Simulation summary

| Compound | Symmetry | Case | Method | Remark | Result |
|---|---|---|---|---|---|
| silicon-I | - | Au_Si-Sn_Si, most stable geometry for each charge state | r²SCAN | the spin is unsure | relaxation volume at charge -1, Fermi level at the top of the valence band 13.6 Å3; ΔV_rel (q = -1, EF = EC) 16.4 Å3; biaxial strain coefficient of the defect formation energy ((001) plane, tensile positive), lowest value over all orientations, charge state -1, Fermi energy at the valence-band edge -139 meV/%; (dE_f/dε_∥)_max over orientations, (001) biaxial strain, tension positive, q = -1, EF = E_VBM -86 meV/%; strain derivative of the defect formation energy for uniaxial stress along [110] (tensile strain positive), charge state -1, EF at the VBM, minimum over defect orientations -110 meV/%; max. dE_f/dε over orientations (uniaxial stress ∥ [110], tensile ε > 0, q = -1, EF = E_VBM) 23 meV/% |
| titanium disilicide (TiSi2) | Cmcm, No. 63 | one C atom captured by the Ti monovacancy, C coordinated by 3 Si and 2 Ti | r²SCAN | rough, from a coarse k-mesh | V_rel 4.5 Å3 |
| cubic Sc2O3 | Ia-3 | interstitial Co, in the lowest form on its migration path | r²SCAN | not checked against measurements | relaxation volume at charge +1, Fermi level at the top of the valence band 6.1 Å3; ΔV_rel (q = +1, EF = EC) 7.4 Å3 |
| cubic Y2O3 | Ia-3 | Zr on Y's site next to a vacancy of Y, in its lowest form at each charge | HSE06 | not checked against measurements | relaxation volume at charge -2, Fermi level at the top of the valence band 3.5 Å3; ΔV_rel (q = -2, EF = EC) -5.7 Å3; biaxial strain coefficient of the defect formation energy ((001) plane, tensile positive), lowest value over all orientations, charge state -2, Fermi energy at the valence-band edge -63 meV/%; (dE_f/dε_∥)_max over orientations, (001) biaxial strain, tension positive, q = -2, EF = E_VBM -11 meV/%; strain derivative of the defect formation energy for uniaxial stress along [110] (tensile strain positive), charge state -2, EF at the VBM, minimum over defect orientations -64 meV/%; max. dE_f/dε over orientations (uniaxial stress ∥ [110], tensile ε > 0, q = -2, EF = E_VBM) 42 meV/% |
| alpha-quartz SiO2 | P3221 | Mg on Si's site next to interstitial F, in its lowest form at each charge | HSE06 | not checked against measurements | relaxation volume at charge -2, Fermi level at the top of the valence band 23.1 Å3; ΔV_rel (q = -2, EF = EC) -10.5 Å3 |
| rutile tin dioxide | - | Zn_Sn-V_O, most stable geometry for each charge state | DD-r2SCAN | not checked against measurements | relaxation volume at charge +1, Fermi level at the top of the valence band 1.8 Å3; ΔV_rel (q = +1, EF = EC) 10.4 Å3 |
| zinc-blende GaP | F-43m | Zr on Ga's site, in its lowest form at each charge | DD-r2SCAN | not checked against measurements | relaxation volume at charge -1, Fermi level at the top of the valence band 12.8 Å3; ΔV_rel (q = -1, EF = EC) 15.7 Å3; change in formation energy per unit tensile biaxial strain in the (001) plane for charge state -1 with the Fermi level at the valence band maximum -83 meV/%; strain derivative of the defect formation energy under uniaxial tension along [110], charge state -1, Fermi level at the VBM -41 meV/% |
| alpha-alumina | - | C_Al-Zn_Al, most stable geometry for each charge state | DD-r2SCAN | not checked against measurements | relaxation volume at charge -1, Fermi level at the top of the valence band 4.8 Å3; ΔV_rel (q = -1, EF = EC) -3.3 Å3 |
| 4H-silicon carbide | P63mc, No. 186 | substitutional B on the C site adjacent to substitutional vanadium on the Si site, most stable geometry for each charge state | HSE06 | not checked against measurements | relaxation volume ΔV_rel of the 0 charge state 5.9 Å3; strain derivative of the formation energy in charge state 0 under tensile biaxial strain in the (001) plane -235 meV/%; slope of defect formation energy vs. axial tensile strain, uniaxial stress in the [100] direction, q = 0 -93 meV/% |
| zinc-blende ZnS | F-43m | Cl on S's site next to a vacancy of S, in its lowest form at each charge | r²SCAN | not checked against measurements | relaxation volume at charge +1, Fermi level at the top of the valence band -8.1 Å3; ΔV_rel (q = +1, EF = EC) 1.3 Å3; biaxial strain coefficient of the defect formation energy ((001) plane, tensile positive), lowest value over all orientations, charge state +1, Fermi energy at the valence-band edge 6 meV/%; (dE_f/dε_∥)_max over orientations, (001) biaxial strain, tension positive, q = +1, EF = E_VBM 50 meV/%; strain derivative of the defect formation energy for uniaxial stress along [110] (tensile strain positive), charge state +1, EF at the VBM, minimum over defect orientations -8 meV/%; max. dE_f/dε over orientations (uniaxial stress ∥ [110], tensile ε > 0, q = +1, EF = E_VBM) 59 meV/% |
| silver (Ag) | Fm-3m, No. 225 | Pd substituting for Ag at the (111) coherent twin boundary | r2SCAN (VASP) | - | defect relaxation volume away from the fault, in the bulk-like region -8.5 Å3 |
| monoclinic zirconia | - | C_O-Ca_Zr, most stable geometry for each charge state | DD-r2SCAN | not checked against measurements | relaxation volume at charge +4, Fermi level at the top of the valence band 15.8 Å3; ΔV_rel (q = +4, EF = EC) 17.1 Å3; change in formation energy per unit tensile biaxial strain in the (001) plane for charge state +4 with the Fermi level at the valence band maximum -180 meV/%; strain derivative of the defect formation energy under uniaxial tension along [100], charge state +4, Fermi level at the VBM -68 meV/% |